Computed values

Task: estimate the DFT (PBEsol) result for Ba2CaWO6 (barium calcium tungstate) (#87).
Answer: shear modulus (Hill average) 50.13 GPa, Young's modulus (Hill average) 132.4 GPa, elastic constant C11 198.6 GPa, elastic constant C12 85.07 GPa and elastic constant C13 76.00 GPa

Q: What does DFT (PBEsol) give for Ga2AlP2Bi (#119)?
A: The shear modulus (Hill average) is 32.73 GPa, the Young's modulus (Hill average) is 84.29 GPa, the elastic constant C11 is 116.4 GPa, the elastic constant C12 is 36.96 GPa, the elastic constant C13 is 48.68 GPa and the elastic constant C33 is 94.41 GPa.

Q: What does PET-OMat-S (machine-learned potential) give for Ru2NiPtO8 (#71)?
A: The shear modulus (Hill average) is 91.98 GPa, the Young's modulus (Hill average) is 239.8 GPa, the Poisson's ratio (Hill average) is 0.304, the longitudinal speed of sound in a polycrystal is 6.593 km/s, the transverse speed of sound in a polycrystal is 3.500 km/s and the elastic Debye temperature is 527.5 K.

Task: estimate the PET-MAD-S 1.6 (machine-learned potential) result for AgInSn2 (#123).
Answer: shear modulus (Hill average) 8.29 GPa, Young's modulus (Hill average) 23.49 GPa, elastic constant C11 69.02 GPa, elastic constant C12 41.01 GPa, elastic constant C13 42.84 GPa and elastic constant C33 46.33 GPa

Q: What does PET-OMat-S (machine-learned potential) give for La2NiZn (#225)?
A: The shear modulus (Hill average) is 12.06 GPa, the Young's modulus (Hill average) is 33.71 GPa, the elastic constant C11 is 79.95 GPa, the elastic constant C12 is 41.91 GPa, the elastic constant C44 is 8.82 GPa and the Poisson's ratio (Hill average) is 0.397.

Q: What does PET-OMat-S (machine-learned potential) give for MgHf2Pt2 (#71)?
A: The shear modulus (Hill average) is 39.13 GPa, the Young's modulus (Hill average) is 107.8 GPa, the Poisson's ratio (Hill average) is 0.377, the longitudinal speed of sound in a polycrystal is 3.824 km/s, the transverse speed of sound in a polycrystal is 1.698 km/s and the elastic Debye temperature is 214.3 K.

Q: What does PET-OMat-S (machine-learned potential) give for Pt2Rh3Au4 (#42)?
A: The shear modulus (Hill average) is 47.77 GPa, the Young's modulus (Hill average) is 131.6 GPa, the highest zone-centre vibration of the computed cell is 174.5 cm⁻¹, the energy of mixing from Pt5Au4 and Rh5Au4 in the I4/mmm structure is -0.023 meV/atom, the Poisson's ratio (Hill average) is 0.378 and the longitudinal speed of sound in a polycrystal is 3.777 km/s.

Task: estimate the PET-OMat-S+D3(BJ) (machine-learned potential) result for CsBaSb (#129).
Answer: shear modulus (Hill average) 5.84 GPa, Young's modulus (Hill average) 15.57 GPa, elastic constant C11 23.17 GPa, elastic constant C12 14.80 GPa, elastic constant C13 9.12 GPa and elastic constant C33 26.37 GPa

Task: estimate the SevenNet-0 (machine-learned potential) result for Ca3AlO (#221).
Answer: shear modulus (Hill average) 31.87 GPa, Young's modulus (Hill average) 81.16 GPa, elastic constant C11 92.70 GPa, elastic constant C12 43.10 GPa, elastic constant C44 37.69 GPa and Poisson's ratio (Hill average) 0.273

Task: estimate the SevenNet-0 (machine-learned potential) result for HfTaMo2 (Fm-3m).
Answer: shear modulus (Hill average) 15.70 GPa, Young's modulus (Hill average) 45.85 GPa, elastic constant C11 244.8 GPa, elastic constant C12 163.6 GPa, elastic constant C44 7.26 GPa and Poisson's ratio (Hill average) 0.460

Task: estimate the PET-MAD-S 1.6+D3(BJ) (machine-learned potential) result for Ba2SF2 (#164).
Answer: shear modulus (Hill average) 27.74 GPa, Young's modulus (Hill average) 71.06 GPa, elastic constant C11 88.34 GPa, elastic constant C12 34.54 GPa, elastic constant C13 36.45 GPa and elastic constant C33 95.37 GPa

Q: What does DFT (PBEsol) give for ZrHgS2 (#166)?
A: The shear modulus (Hill average) is 16.33 GPa, the Young's modulus (Hill average) is 40.10 GPa, the elastic constant C11 is 94.96 GPa, the elastic constant C12 is 17.75 GPa, the elastic constant C13 is 2.24 GPa and the elastic constant C33 is 28.47 GPa.

Q: What does MACE-MPA-0 (machine-learned potential) give for Al3BN2P2 (P3m1)?
A: The shear modulus (Hill average) is 58.41 GPa, the Young's modulus (Hill average) is 150.5 GPa, the elastic constant C11 is 183.6 GPa, the elastic constant C12 is 74.16 GPa, the elastic constant C13 is 75.81 GPa and the elastic constant C33 is 257.4 GPa.

Task: estimate the PET-OMat-S (machine-learned potential) result for AlPtNiZn (#119).
Answer: shear modulus (Hill average) 64.64 GPa, Young's modulus (Hill average) 171.9 GPa, elastic constant C11 234.7 GPa, elastic constant C12 122.6 GPa, elastic constant C13 146.6 GPa and elastic constant C33 215.7 GPa

Task: estimate the SevenNet-l3i5 (machine-learned potential) result for ZnLaCoAl2 (#123).
Answer: shear modulus (Hill average) 36.38 GPa, Young's modulus (Hill average) 95.08 GPa, elastic constant C11 202.0 GPa, elastic constant C12 32.75 GPa, elastic constant C13 20.63 GPa and elastic constant C33 187.6 GPa

Q: What does r²SCAN+D3(BJ) give for TaV3S4Se4 (#156) (remark: doubtful)?
A: The shear modulus (Hill average) is 28.14 GPa, the Young's modulus (Hill average) is 70.32 GPa, the elastic constant C11 is 160.8 GPa, the elastic constant C12 is 44.64 GPa, the elastic constant C13 is 11.80 GPa and the elastic constant C33 is 47.41 GPa.

Q: What does MACE-MPA-0 (machine-learned potential) give for TiCu4Al3 (#139)?
A: The shear modulus (Hill average) is 52.23 GPa, the Young's modulus (Hill average) is 138.1 GPa, the elastic constant C11 is 216.3 GPa, the elastic constant C12 is 65.36 GPa, the elastic constant C13 is 115.1 GPa and the elastic constant C33 is 144.8 GPa.

Q: What does PET-OMat-S (machine-learned potential) give for BaAs2 (#15)?
A: The shear modulus (Hill average) is 15.39 GPa, the Young's modulus (Hill average) is 40.41 GPa, the Poisson's ratio (Hill average) is 0.313, the longitudinal speed of sound in a polycrystal is 3.252 km/s, the transverse speed of sound in a polycrystal is 1.697 km/s and the elastic Debye temperature is 182.4 K.

Task: estimate the DFT (LDA) result for Mg2SnTe3 (#71).
Answer: shear modulus (Hill average) 28.47 GPa, Young's modulus (Hill average) 72.23 GPa, Poisson's ratio (Hill average) 0.269, longitudinal speed of sound in a polycrystal 3.987 km/s, transverse speed of sound in a polycrystal 2.243 km/s and elastic Debye temperature 248.0 K

Task: estimate the MACE-MPA-0 (machine-learned potential) result for Ga2AlB2N5 (#8).
Answer: shear modulus (Hill average) 120.6 GPa, Young's modulus (Hill average) 304.4 GPa, Poisson's ratio (Hill average) 0.262, Vickers hardness (empirical estimate) 18.21 GPa, longitudinal speed of sound in a polycrystal 8.796 km/s and transverse speed of sound in a polycrystal 4.998 km/s

Q: What does PET-OMat-S (machine-learned potential) give for TiNi6Cd (#123)?
A: The shear modulus (Hill average) is 65.69 GPa, the Young's modulus (Hill average) is 174.0 GPa, the elastic constant C11 is 214.7 GPa, the elastic constant C12 is 143.6 GPa, the elastic constant C13 is 139.4 GPa and the elastic constant C33 is 210.9 GPa.

Task: estimate the PET-MAD-S 1.6 (machine-learned potential) result for Ba2CaSnSe2S2 (P2/m).
Answer: shear modulus (Hill average) 28.53 GPa, Young's modulus (Hill average) 70.88 GPa, highest zone-centre vibration of the computed cell 213.6 cm⁻¹, Poisson's ratio (Hill average) 0.242, longitudinal speed of sound in a polycrystal 4.296 km/s and transverse speed of sound in a polycrystal 2.505 km/s

Task: estimate the DFT (PBEsol) result for CaHe2SnF6 (#225).
Answer: shear modulus (Hill average) 24.43 GPa, Young's modulus (Hill average) 64.37 GPa, elastic constant C11 151.3 GPa, elastic constant C12 12.50 GPa and elastic constant C44 9.95 GPa

Task: estimate the PET-OMat-S+D3(BJ) (machine-learned potential) result for Cs3KAu2P2 (Pm).
Answer: shear modulus (Hill average) 6.59 GPa, Young's modulus (Hill average) 17.75 GPa, Poisson's ratio (Hill average) 0.345, longitudinal speed of sound in a polycrystal 2.217 km/s, transverse speed of sound in a polycrystal 1.077 km/s and elastic Debye temperature 112.8 K

Q: What does DFT (r2SCAN) give for In3Al2As5 (#119)?
A: The shear modulus (Hill average) is 34.37 GPa, the Young's modulus (Hill average) is 87.63 GPa, the elastic constant C11 is 118.4 GPa, the elastic constant C12 is 27.07 GPa and the elastic constant C13 is 49.50 GPa.

Task: estimate the SevenNet-0 (machine-learned potential) result for InB3P3Sb (#156).
Answer: shear modulus (Hill average) 29.68 GPa, Young's modulus (Hill average) 79.68 GPa, elastic constant C11 131.2 GPa, elastic constant C12 77.75 GPa, elastic constant C13 44.71 GPa and elastic constant C33 162.0 GPa

Q: What does PET-OMat-S (machine-learned potential) give for PtPdNi2Si2 (#156)?
A: The shear modulus (Hill average) is 44.80 GPa, the Young's modulus (Hill average) is 121.4 GPa, the elastic constant C11 is 263.4 GPa, the elastic constant C12 is 160.1 GPa, the elastic constant C13 is 121.3 GPa and the elastic constant C33 is 118.1 GPa.

Task: estimate the SevenNet-l3i5 (machine-learned potential) result for Sc4As3Se (#221).
Answer: shear modulus (Hill average) 39.06 GPa, Young's modulus (Hill average) 101.5 GPa, elastic constant C11 140.3 GPa, elastic constant C12 56.08 GPa, elastic constant C44 37.15 GPa and Poisson's ratio (Hill average) 0.299

Q: What does PET-OMat-S (machine-learned potential) give for Pt8Ag (#139)?
A: The shear modulus (Hill average) is 52.08 GPa, the Young's modulus (Hill average) is 145.0 GPa, the elastic constant C11 is 304.8 GPa, the elastic constant C12 is 164.5 GPa, the elastic constant C13 is 202.8 GPa and the elastic constant C33 is 263.4 GPa.

Task: estimate the SevenNet-0 (machine-learned potential) result for YRhCoP2 (#119) (remark: not the ground state).
Answer: shear modulus (Hill average) 47.07 GPa, Young's modulus (Hill average) 128.2 GPa, elastic constant C11 230.1 GPa, elastic constant C12 112.7 GPa, elastic constant C13 123.8 GPa and elastic constant C33 213.2 GPa

Task: estimate the DFT (PBEsol) result for HfTiIr2Zn2Ga2 (P-4m2).
Answer: shear modulus (Hill average) 40.19 GPa, Young's modulus (Hill average) 112.1 GPa, elastic constant C11 250.8 GPa, elastic constant C12 115.5 GPa, elastic constant C13 168.2 GPa and elastic constant C33 195.1 GPa

Task: estimate the PET-OMat-S (machine-learned potential) result for W2MoSnC4 (#156).
Answer: shear modulus (Hill average) 28.31 GPa, Young's modulus (Hill average) 80.87 GPa, elastic constant C11 288.4 GPa, elastic constant C12 224.5 GPa, elastic constant C13 116.0 GPa and elastic constant C33 241.4 GPa